Within LDA, Pb1 S2 Zn1 (P3m1, trigonal) is found to have a lowest zone-centre optic mode frequency (negative when imaginary) of 22.91 cm-1.
Hf1 O6 Sn1 Sr2 (P4/m, tetragonal) was studied in SevenNet-0 (machine-learned potential), where its lowest zone-centre optic mode frequency (negative when imaginary) equals 54.70 cm-1.
Within PBE, N2 Nb1 Zr1 (P4/mmm, tetragonal) (-2.4% isotropic strain within the (110) plane) is found to have a lowest zone-centre optic mode frequency (negative when imaginary) of 133.5 cm-1.
As1 Ga4 Sb3 (Amm2, orthorhombic) was studied in PET-OMAD-S (machine-learned potential), where its lowest zone-centre optic mode frequency (negative when imaginary) equals 39.77 cm-1.
Al2 La1 O6 Y1 (R32, rhombohedral) (+3.6% axial strain in the [112̄0] direction) was studied in r²SCAN (remark: doubtful: the cells may differ in a second way, such as a distortion that only some of them made, so their differences needn't come from the stated change), where its lowest zone-centre optic mode frequency (negative when imaginary) equals -77.46 cm-1 and its ε∞ (isotropic average) equals 4.145.
Within PET-MAD-S 1.6 (machine-learned potential), F4 I1 N1 Sn2 (Pmmm, orthorhombic) is found to have a lowest zone-centre optic mode frequency (negative when imaginary) of -312.6 cm-1.
Within SevenNet-l3i5 (machine-learned potential), SnSi7C8 (P3m1) is found to have a lowest zone-centre optic mode frequency (negative when imaginary) of 70.42 cm-1.
silver monoxide (P4₂/mmc, tetragonal) (+1.6% equibiaxial strain in (001), other strain components zero) was studied in PBEsol, where its lowest zone-centre optic mode frequency (negative when imaginary) equals 121.5 cm-1.
Lu2GaBiO6 (P-6m2) was studied in MACE-MPA-0+D3(BJ) (machine-learned potential), where its lowest zone-centre optic mode frequency (negative when imaginary) equals -177.1 cm-1.
Within PBE, AlBN2 (P3m1) (-4.5% biaxial strain in the (0001) plane) is found to have a lowest zone-centre optic mode frequency (negative when imaginary) of 139.3 cm-1 and an ε∞ (isotropic average) of 4.858.
Within AM05, orthorhombic tridymite (silicon dioxide) (C222₁, orthorhombic) is found to have a lowest zone-centre optic mode frequency (negative when imaginary) of 58.46 cm-1.
Within PBEsol, wurtzite beryllia is found to have a lowest zone-centre optic mode frequency (negative when imaginary) of 323.7 cm-1.
Within SevenNet-l3i5 (machine-learned potential), Zr2GeO6 (Immm) is found to have a lowest zone-centre optic mode frequency (negative when imaginary) of -244.2 cm-1.
Within LDA, Cd1 Cl4 Ni1 (C2/m, monoclinic) is found to have a lowest zone-centre optic mode frequency (negative when imaginary) of 80.07 cm-1.
GaAl2BN4 (Pmm2) was studied in rev-vdW-DF2, where its lowest zone-centre optic mode frequency (negative when imaginary) equals -163.5 cm-1.
Al3 As1 P2 (P3m1, trigonal) was studied in PBE, where its lowest zone-centre optic mode frequency (negative when imaginary) equals 78.74 cm-1, its ε∞ (isotropic average) equals 8.538, its static refractive index n(0) averaged over directions equals 2.922 and its optical anisotropy Δn (ne − no) equals 0.000.
Within PBEsol, 3R-CuRhO₂ ([0001], [11̄00] shear strain component = +0.75%) is found to have a lowest zone-centre optic mode frequency (negative when imaginary) of 135.6 cm-1.
Al4PAs3 (Pmm2) (+3% biaxial strain in the (001) plane) was studied in PBEsol, where its lowest zone-centre optic mode frequency (negative when imaginary) equals 89.45 cm-1.
Within rev-vdW-DF2, tetragonal platinum monosulfide (+1.5% isotropic strain within the (100) plane) is found to have a lowest zone-centre optic mode frequency (negative when imaginary) of 101.2 cm-1.
Within MACE-MPA-0 (machine-learned potential), breithauptite (nickel antimonide) (+2% axial strain in the [0001] direction) is found to have a lowest zone-centre optic mode frequency (negative when imaginary) of 118.6 cm-1.
Hg1 Pb2 S3 (P3̄m1, trigonal) was studied in PET-MAD-S 1.6 (machine-learned potential), where its lowest zone-centre optic mode frequency (negative when imaginary) equals -100.7 cm-1.
N1 Na2 Nb1 O6 (R32, rhombohedral) was studied in MACE-MPA-0+D3(BJ) (machine-learned potential), where its lowest zone-centre optic mode frequency (negative when imaginary) equals -216.0 cm-1.
BST50 (Amm2, orthorhombic) was studied in PBE, where its lowest zone-centre optic mode frequency (negative when imaginary) equals -53.80 cm-1, its ε∞ (isotropic average) equals 5.754 and its static refractive index n(0) averaged over directions equals 2.399. In the lab, Ba0.5Sr0.5TiO3 (alloy, Pm-3m) shows an electronic permittivity of 5.48 (298 K, square of refractive index, film deposited at 50% OMR, refractive index squared). In the lab, Ba0.5Sr0.5TiO3 (alloy, cubic perovskite, Pm-3m) shows a refractive index of 2.19 (at 850 nm, 298 K, average over 800-900 nm, polycrystalline PLD film on quartz, transmittance).
Li5NCl2 (R-3m) was studied in r²SCAN, where its lowest zone-centre optic mode frequency (negative when imaginary) equals 104.5 cm-1, its ε∞ (isotropic average) equals 3.384, its static refractive index n(0) averaged over directions equals 1.840 and its optical anisotropy Δn (ne − no) equals -0.021.
Within SevenNet-l3i5 (machine-learned potential), Al1 La1 O6 Sc1 Y1 (I4̄, tetragonal) is found to have a lowest zone-centre optic mode frequency (negative when imaginary) of -173.9 cm-1.
Hg8S4Te3Se (P3m1) was studied in PET-OMat-S (machine-learned potential), where its lowest zone-centre optic mode frequency (negative when imaginary) equals 10.30 cm-1.
Na1 Nb1 S2 (P6₃/mmc, hexagonal) (-2.4% isotropic strain within the (101̄0) plane) was studied in PBE, where its lowest zone-centre optic mode frequency (negative when imaginary) equals 58.05 cm-1.
PbZnTe2 (P63mc) was studied in r2SCAN+rVV10, where its lowest zone-centre optic mode frequency (negative when imaginary) equals 19.24 cm-1.
Al3Sb2As (P3m1) was studied in PBEsol, where its lowest zone-centre optic mode frequency (negative when imaginary) equals 44.43 cm-1.
Mo1 N3 Ti2 (Immm, orthorhombic) was studied in PET-OMat-S (machine-learned potential), where its lowest zone-centre optic mode frequency (negative when imaginary) equals -170.3 cm-1.
Within PBE, ZnCu2 (I4/mmm) is found to have a lowest zone-centre optic mode frequency (negative when imaginary) of 174.7 cm-1.
In4 P3 Sb1 (P4̄3m, cubic) (+2.4% isotropic strain within the (001) plane) was studied in PET-OMat-S (machine-learned potential), where its lowest zone-centre optic mode frequency (negative when imaginary) equals 53.17 cm-1.